We ran PET-MAD-S 1.6 (machine-learned potential) on Ag2CdGeSe2Te2 in C2 (uniaxial strain ∥ [010]: +1%) and found that its lowest optical phonon at the zone centre (negative if imaginary) is 30.32 cm⁻¹. When BrCl3Sn in Pmn21 (at 1.5 GPa) is calculated with HSE06+D3, the lowest optical phonon at the zone centre (negative if imaginary) is 35.63 cm⁻¹.